Calculations on Ge interstitial in hydrogenated amorphous silicon (a-Si:H, 10 at.% H) (q = +2 e, Fermi level in mid-gap, arithmetic mean over the global-minimum sites of the cells) with PBEsol on r2SCAN geometries (remark: not checked against measurements; a learned potential made the glass; charge or spin leaves the guest in some cells) yield a solution energy (against bulk Ge) of 0.43 eV and a solution energy (against a free Ge atom) of -3.72 eV.